{"compound": "NiO2 (nickel(IV) oxide)", "system": "ultrathin sheet, 2L, parallel, top-layer O over bottom-layer Ni", "method": "HSE06+D3", "lattice constant a [Å]": 2.760, "mean distance to the nearest neighbour [Å]": 1.846, "height between the outermost atoms [Å]": 6.483, "spacing of the two layers' centres [Å]": 4.615}